First-principles data

Ta₂S₅ (Pmm2, orthorhombic) by DFT-PBE -> formation energy -0.60 eV per atom
ordered TlCl₀.₅I₀.₅ (Amm2, orthorhombic), -4.5% uniaxial strain along [100] by MACE-MPA-0 (machine-learned potential) -> energy relative to the unstrained cell 2.911 meV/atom, uniaxial stress, positive in tension -0.501 GPa